Task: estimate the DFT-HSE06 result for substitutional carbon on the oxygen site (C(O)) in Hg2P2O7·2H2O (P-1) (atomic position 2i: 0.16, 0.76, 0.02) (remark: further charges may be stable).
Answer: (2+/0) charge transition level above the VBM 1.81 eV, (2+/0) charge transition level below the CBM 1.96 eV, (0/2-) charge transition level above the VBM 2.69 eV and (0/2-) charge transition level below the CBM 1.08 eV

Q: What does DFT-HSE06 give for substitutional chlorine on the oxygen site (Cl(O)) in Bi10Mo3O24 (bismuth molybdenum oxide) (C2) (Wyckoff site 4c, atomic coordinates 0.18, 0.14, 0.84)?
A: The (1+/0) charge transition level above the VBM is 2.48 eV and the (1+/0) charge transition level below the CBM is 1.34 eV.

Q: What does DFT-r2SCAN give for Al on Sn's site next to In on Sn's site in rutile SnO2 (P42/mnm)?
A: The (0/1-) charge transition level above the VBM is 0.00 eV and the (1-/2-) charge transition level above the VBM is 0.65 eV.

Task: estimate the DFT-HSE06 result for an indium vacancy (V(In)) in calcium indium sulfide (Cccm).
Answer: (1-/3-) charge transition level above the VBM 1.72 eV and (1-/3-) charge transition level below the CBM 1.39 eV

Task: estimate the r²SCAN+rVV10 with HSE06 band edges result for antisite arsenic on the zinc sublattice (As(Zn)) in ordered RbZnAs0.5P0.5 (P-6m2) (1c site (1/3, 2/3, 0)) (remark: further charges may be stable).
Answer: (1+/0) charge transition level above the VBM 0.42 eV, (1+/0) charge transition level below the CBM 0.76 eV, (0/1-) charge transition level above the VBM 0.90 eV and (0/1-) charge transition level below the CBM 0.28 eV

Q: What does DFT-HSE06 give for Co on Zr's site in ZrSi2O6 (C2/c) (remark: further charges may be stable)?
A: The (0/1-) charge transition level above the VBM is 1.34 eV, the (0/1-) charge transition level below the CBM is 5.45 eV, the (1-/2-) charge transition level above the VBM is 3.44 eV and the (1-/2-) charge transition level below the CBM is 3.34 eV.

Q: What does DD-RSH-CAM give for interstitial H in La3Au3Bi4 (I-43d)?
A: The (1+/0) charge transition level above the VBM is 0.57 eV and the (1+/0) charge transition level below the CBM is 0.00 eV.

Task: estimate the DFT-HSE06 result for substitutional potassium on the barium site (K(Ba)) in BaBi2O4 (barium bismuth oxide) (C2/m) (remark: further charges may be stable).
Answer: (0/1-) charge transition level above the VBM 0.54 eV and (0/1-) charge transition level below the CBM 3.18 eV